## Al2GaNP2 in Imm2
DFT-PBEsol results
mean electron effective mass: 0.16 electron masses

## VN in P-62m
GFN1-xTB (tight binding) results
lowest optical phonon at the zone centre (negative if imaginary): 138.8 cm⁻¹

## InZnFe4Ti6 in I4/mmm
MACE-MPA-0 (machine-learned potential) results
volume: 15 Å³ per atom

## Ta2SrBa3O9 in P-3m1
DFT (r2SCAN) results
remark: without LO-TO splitting
highest zone-center phonon frequency: 838 cm⁻¹

## PdMn2Ge in P4/mmm
r2SCAN+rVV10 results
net magnetic moment: 2.0 μB per atom

## ordered InP0.25As0.5Sb0.25 in I-4
DFT-PBEsol results
shear modulus (Hill average): 25.63 GPa
Young's modulus (Hill average): 66.41 GPa
elastic constant C11: 76.80 GPa
elastic constant C12: 42.82 GPa
elastic constant C13: 42.89 GPa
elastic constant C33: 76.45 GPa

## Al3PAsSb in Cm
DFT-PBEsol results
bulk modulus: 69 GPa

## CuPdAsO in P4/nmm
HISS results
density of states within about 0.2 eV of the Fermi level: 0.384 states/eV per atom